Simulation summary

ωB97M-V//ωB97X-D3(BJ) gives the gas-phase dissociative electron attachment e⁻ + SnMe3Br → SnMe2Br + CH3⁻ (remark: not checked against measurements) a thermochemical threshold at 0 K of 2.88 eV.
PBE0-D3(BJ)//ωB97X-D3(BJ) predicts that the gas-phase dissociative electron attachment e⁻ + Ge(NMe2)2 → Ge(NMe2) + NMe2⁻ (remark: not checked against measurements) has a thermochemical threshold at 0 K of 2.37 eV.
r2SCAN-D4//ωB97X-D3(BJ) predicts that the process TeHBr(g) + e⁻ → TeH(g) + Br⁺(g) + 2e⁻ (remark: not checked against measurements) has a thermochemical threshold at 0 K of 13.89 eV.
r2SCAN-D4//ωB97X-D3(BJ) predicts that dissociative electron attachment to gas-phase TeO₂(OH)₂ yielding TeO(OH)₂⁻ + O (remark: not checked against measurements) has a thermochemical threshold at 0 K of 1.00 eV.
r2SCAN-D4//ωB97X-D3(BJ) gives the gas-phase dissociative electron attachment e⁻ + SiMe3(SH) → SiMe3⁻ + SH (remark: not checked against measurements) a thermochemical threshold at 0 K of 3.19 eV.
ωB97M-V//ωB97X-D3(BJ) predicts that the process IrO₂Br(g) + e⁻ → IrOBr(g) + O⁺(g) + 2e⁻ (remark: not checked against measurements) has a thermochemical threshold at 0 K of 18.50 eV.
r2SCAN-D4//ωB97X-D3(BJ) gives the gas-phase dissociative ionization e⁻ + As(SiMe3)Cl2 → As(SiMe3)Cl⁺ (rearranged) + Cl + 2 e⁻ (remark: not checked against measurements) a thermochemical threshold at 0 K of 11.08 eV.
PBE0-D3(BJ)//ωB97X-D3(BJ) predicts that the gas-phase dissociative ionization e⁻ + TiCl3(NSi2H6) → TiCl3⁺ + NSi2H6 + 2 e⁻ (remark: not checked against measurements) has a thermochemical threshold at 0 K of 12.64 eV.
CCSD(T)//ωB97X-D3(BJ) predicts that the gas-phase ion-pair formation e⁻ + Al(OMe) → Al⁺ + OCH3⁻ + e⁻ (remark: not checked against measurements) has a thermochemical threshold at 0 K of 9.51 eV.
ωB97M-V//ωB97X-D3(BJ) gives dissociative electron attachment to gas-phase H₂Se yielding SeH⁻ + H (remark: not checked against measurements) a thermochemical threshold at 0 K of 1.18 eV.
ωB97M-V//ωB97X-D3(BJ) predicts that the B(CF₃)⁻ + CF₃ channel of dissociative attachment to B(CF₃)₂ in the gas phase (remark: not checked against measurements) has a thermochemical threshold at 0 K of 2.23 eV.
CCSD(T)//ωB97X-D3(BJ) gives the gas-phase dipolar dissociation e⁻ + Ir(NO) → NO⁺ + Ir⁻ + e⁻ (remark: not checked against measurements; some of this molecule's thresholds have a large triples correction; includes a large, rough spin-orbit shift) a thermochemical threshold at 0 K of 10.47 eV.
r2SCAN-D4//ωB97X-D3(BJ) gives the gas-phase dissociative ionization e⁻ + LaBr2 → LaBr + Br⁺ + 2 e⁻ (remark: not checked against measurements; a ground state's spin is unsure) a thermochemical threshold at 0 K of 16.41 eV.
PBE0-D3(BJ)//ωB97X-D3(BJ) gives the gas-phase dissociative ionization e⁻ + ZnCl(NiPr2) → ZnCl⁺ + NiPr2 + 2 e⁻ (remark: not checked against measurements) a thermochemical threshold at 0 K of 11.85 eV.
B2GP-PLYP-D3(BJ)//ωB97X-D3(BJ) predicts that the gas-phase ion-pair formation e⁻ + MoCpCl(CO)3 → MoCp(CO)3⁺ + Cl⁻ + e⁻ (remark: not checked against measurements) has a thermochemical threshold at 0 K of 6.96 eV.
r2SCAN-D4//ωB97X-D3(BJ) predicts that electron-impact ion-pair formation of Y⁺ and I⁻ from gas-phase YI (remark: not checked against measurements; a ground state's spin is unsure) has a thermochemical threshold at 0 K of 6.57 eV.
B2GP-PLYP-D3(BJ)//ωB97X-D3(BJ) gives the gas-phase electron-impact dissociative ionization e + MgClBr → MgCl⁺ + Br + 2e (remark: not checked against measurements) a thermochemical threshold at 0 K of 11.81 eV.
CCSD(T)//ωB97X-D3(BJ) gives the gas-phase dissociative ionization e⁻ + LaMe2(OH) → LaMe2 + OH⁺ + 2 e⁻ (remark: not checked against measurements) a thermochemical threshold at 0 K of 18.26 eV.
r2SCAN-D4//ωB97X-D3(BJ) predicts that the gas-phase dissociative electron attachment e⁻ + Ta(NtBu)Cl → Ta(NtBu)⁻ + Cl (remark: not checked against measurements) has a thermochemical threshold at 0 K of 4.20 eV.
ωB97M-V//ωB97X-D3(BJ) gives the dissociative attachment process e + TeO(OH) → O⁻ + Te(OH) in the gas phase (remark: not checked against measurements) a thermochemical threshold at 0 K of 2.22 eV.
r2SCAN-D4//ωB97X-D3(BJ) predicts that the gas-phase dissociative electron attachment e⁻ + GaMe(OH) → GaMe + OH⁻ (remark: not checked against measurements) has a thermochemical threshold at 0 K of 1.44 eV.
r2SCAN-D4//ωB97X-D3(BJ) gives the reaction BH₂(CF₃)(g) + e⁻ → BH₂⁺(g) + CF₃(g) + 2e⁻ (remark: not checked against measurements) a thermochemical threshold at 0 K of 12.62 eV.
CCSD(T)//ωB97X-D3(BJ) gives the gas-phase dissociative electron attachment e⁻ + GaMe3(AsH3) → GaMe2(AsH3)⁻ + CH3 (remark: not checked against measurements) a thermochemical threshold at 0 K of 2.29 eV.
ωB97M-V//ωB97X-D3(BJ) predicts that the process AsO₂Cl(g) + e⁻ → AsOCl(g) + O⁺(g) + 2e⁻ (remark: not checked against measurements) has a thermochemical threshold at 0 K of 16.44 eV.
CCSD(T)//ωB97X-D3(BJ) predicts that the gas-phase dissociative electron attachment e⁻ + SiMeCl3 → SiMeCl2⁻ + Cl (remark: not checked against measurements) has a thermochemical threshold at 0 K of 2.58 eV.
ωB97M-V//ωB97X-D3(BJ) gives the process SO₂Br(g) + e⁻ → SO₂(g) + Br⁺(g) + 2e⁻ (remark: not checked against measurements) a thermochemical threshold at 0 K of 11.61 eV.
B2GP-PLYP-D3(BJ)//ωB97X-D3(BJ) predicts that the process SiFBr(g) + e⁻ → SiBr(g) + F⁺(g) + 2e⁻ (remark: not checked against measurements) has a thermochemical threshold at 0 K of 23.57 eV.
PBE0-D3(BJ)//ωB97X-D3(BJ) predicts that the gas-phase dissociative ionization e⁻ + Sc(OH)3 → Sc(OH)2 + OH⁺ + 2 e⁻ (remark: not checked against measurements) has a thermochemical threshold at 0 K of 18.21 eV.
PBE0-D3(BJ)//ωB97X-D3(BJ) predicts that the gas-phase electron-impact dissociative ionization e + B₂Br₄ → BBr₂BBr⁺ + Br + 2e (parent molecule: diboron tetrabromide) (remark: not checked against measurements) has a thermochemical threshold at 0 K of 11.40 eV.
ωB97M-V//ωB97X-D3(BJ) gives Pb⁻ production from gas-phase PbBr by electron attachment with Br atom loss (remark: not checked against measurements) a thermochemical threshold at 0 K of 2.34 eV.
ωB97M-V//ωB97X-D3(BJ) gives the gas-phase dissociative electron attachment e⁻ + InCl(OEt) → InCl + OEt⁻ (remark: not checked against measurements) a thermochemical threshold at 0 K of -0.56 eV.
PBE0-D3(BJ)//ωB97X-D3(BJ) predicts that the process MgCl(NCO)(g) + e⁻ → Mg(NCO)(g) + Cl⁺(g) + 2e⁻ (remark: not checked against measurements) has a thermochemical threshold at 0 K of 17.60 eV.